Simulation summary

Formula & Case & Functional & Remark & Result \\
\hline
methylated amorphous SiO2 with 2.8 Si-CH3/nm² and 1.4 OH/nm² (model of SiOCH) & triethylaluminium adsorbed, 1.45 nm² cell, gas at 10 Pa & transition-state theory on ωB97M-V//r2SCAN+rVV10 & not checked against measurements; one patch of a glass that a learned potential made; the slab may have a lower form & log10(θ) at adsorption-desorption equilibrium for the intact molecule, 250 °C, reactions ignored -5.0 \\
bare Ru(0001) & RuO4 adsorbed on a full inhibitor layer of C6H6 (bound by C6H6 → C6H6*; 2.5 per nm²), 1.57 nm² cell, gas at 10 Pa & transition-state theory on rev-vdW-DF2//r2SCAN+rVV10 & not checked against measurements; with estimated vibrations & log10(θ) at adsorption-desorption equilibrium for the intact molecule, 250 °C, reactions ignored 0.0 \\
pristine W(110) & MoF6 adsorbed on a full inhibitor layer of acetic acid (bound by AcOH → C2H3O2* + ½ H2; 7.4 per nm²), 1.48 nm² cell, gas at 10 Pa & transition-state theory on rev-vdW-DF2//r2SCAN+rVV10 & not checked against measurements; each molecule is taken to wait as the bound ion; the adsorbed precursor is ionized, so this holds only at about one per cell; with estimated vibrations & log10(θ) at adsorption-desorption equilibrium for the intact molecule, 400 °C, reactions ignored -1.3 \\
amorphous Si3N4 surface with 4.3 NH2 nm⁻² and 4.3 NH nm⁻² & tricarbonyl(trimethylenemethane)ruthenium adsorbed on a full inhibitor layer of butylamine (bound by BuNH2 → C4H11N*; 1.7 per nm²), 1.16 nm² cell, gas at 10 Pa & transition-state theory on r2SCAN+rVV10 & not checked against measurements; one patch of a glass that a learned potential made; the reference layer relaxed to a lower form; the slab has a lower form; with estimated vibrations & log10(θ) at adsorption-desorption equilibrium for the intact molecule, 250 °C, reactions ignored -7.0 \\